Crystal  Functional  Energy at the step's foot relative to the terrace [eV]
isolated Au adatom at the B-type step (triangular microfacet) on Al(111)  PBEsol  -0.908